{"compound": "TaNbC₂", "space_group": "#156", "method": "PW91", "electronic density of states near the Fermi level (within about 0.4 eV) [states/eV per atom]": 0.739}
{"compound": "ZnCdMn₄S₈", "space_group": "#216", "method": "PW91", "electronic density of states near the Fermi level (within about 0.4 eV) [states/eV per atom]": 0.676, "spin polarization P close to the Fermi level [%]": -53.17, "max. atomic spin moment m_s [Bohr magnetons]": 2.154}
{"compound": "Ti₃Sn", "space_group": "#221", "system": "neutral Va_{Ti} center, 32 atoms per supercell", "method": "PBE", "electronic density of states near the Fermi level (within about 0.4 eV) [states/eV per atom]": 1.456}
{"compound": "Pt", "space_group": "Fm-3m", "method": "PBE", "remark": "doubtful", "electronic density of states near the Fermi level (within about 0.4 eV) [states/eV per atom]": 1.483}
{"compound": "TiNbO₄", "space_group": "#51", "system": "Zr_{Ti} center, sublattice concentration 1/4", "method": "r²SCAN", "electronic density of states near the Fermi level (within about 0.4 eV) [states/eV per atom]": 0.569}
{"compound": "Si₄GeC₃", "space_group": "#215", "system": "Sn_{Si} center, sublattice concentration 1/16", "method": "PBE", "remark": "doubtful", "electronic density of states near the Fermi level (within about 0.4 eV) [states/eV per atom]": 0.111}
{"compound": "Nb₂WMoS₈", "space_group": "#25", "method": "r²SCAN", "electronic density of states near the Fermi level (within about 0.4 eV) [states/eV per atom]": 0.401}
{"compound": "Nb₂CAs MAX phase", "space_group": "#194", "system": "Ge_{As} center, sublattice concentration 1/8", "method": "r²SCAN", "electronic density of states near the Fermi level (within about 0.4 eV) [states/eV per atom]": 0.331}
{"compound": "W₃Mo", "space_group": "#10", "method": "PBEsol", "electronic density of states near the Fermi level (within about 0.4 eV) [states/eV per atom]": 0.517}
{"compound": "NiAs-type CrTe", "method": "PBEsol", "electronic density of states near the Fermi level (within about 0.4 eV) [states/eV per atom]": 0.685, "spin polarization P close to the Fermi level [%]": 32.31, "max. atomic spin moment m_s [Bohr magnetons]": 3.189, "expt.": "ordered moment = 2.45 μB (NiAs type, for Cr)"}
{"compound": "CrCo₃Si₄", "space_group": "#146", "method": "PBEsol", "electronic density of states near the Fermi level (within about 0.4 eV) [states/eV per atom]": 0.810, "spin polarization P close to the Fermi level [%]": -2.91, "max. atomic spin moment m_s [Bohr magnetons]": 0.093}
{"compound": "δ-MoN", "space_group": "P63mc", "system": "neutral Mo vacancy (site 1 of 2), 32-atom cell", "method": "SCAN", "electronic density of states near the Fermi level (within about 0.4 eV) [states/eV per atom]": 0.406}
{"compound": "fcc Mg", "system": "neutral Mgᵢ center, 27 atoms per supercell", "method": "RPBE", "electronic density of states near the Fermi level (within about 0.4 eV) [states/eV per atom]": 0.431}
{"compound": "Ga₂AsSb", "space_group": "#156", "method": "PBEsol+D3(BJ)", "electronic density of states near the Fermi level (within about 0.4 eV) [states/eV per atom]": 0.056}
{"compound": "HfTiN", "space_group": "#65", "method": "LDA", "electronic density of states near the Fermi level (within about 0.4 eV) [states/eV per atom]": 0.483}
{"compound": "bcc In", "system": "Cd_{In} center, sublattice concentration 1/32", "method": "PBE", "remark": "doubtful", "electronic density of states near the Fermi level (within about 0.4 eV) [states/eV per atom]": 0.491}
{"compound": "MgAgLuB₆", "space_group": "#38", "method": "PBEsol", "electronic density of states near the Fermi level (within about 0.4 eV) [states/eV per atom]": 0.264, "ΔH_mix relative to Mg₂LuB₆ (Cmmm) and Ag₂LuB₆ (Cmmm) [meV/atom]": 0.233}
{"compound": "SrHfZn₄Sb₄", "space_group": "#10", "system": "In_{Zn} center (7-fold site), 12.5% In doping", "method": "r2SCAN+rVV10", "electronic density of states near the Fermi level (within about 0.4 eV) [states/eV per atom]": 0.322}
{"compound": "WTaSeTe3", "space_group": "Pm", "method": "WC", "electronic density of states near the Fermi level (within about 0.4 eV) [states/eV per atom]": 0.428}
{"compound": "SiMoN₂", "space_group": "#156", "method": "PBE", "electronic density of states near the Fermi level (within about 0.4 eV) [states/eV per atom]": 0.132}
{"compound": "WMoAl₁₀", "space_group": "#149", "system": "Zn_{Al} center (site 4 of 5), sublattice concentration 1/30", "method": "PBEsol", "electronic density of states near the Fermi level (within about 0.4 eV) [states/eV per atom]": 0.216}
{"compound": "C15 ScIr₂", "space_group": "#227", "system": "Pt_{Ir} center, 6.25% Pt doping", "method": "LDA", "electronic density of states near the Fermi level (within about 0.4 eV) [states/eV per atom]": 0.782}
{"compound": "Li2AuAgCd4", "space_group": "R3m", "method": "revPBE", "electronic density of states near the Fermi level (within about 0.4 eV) [states/eV per atom]": 0.310}
{"compound": "La2BiO2", "space_group": "I4/mmm", "system": "neutral O interstitial, 25-atom cell", "method": "SCAN", "electronic density of states near the Fermi level (within about 0.4 eV) [states/eV per atom]": 0.129}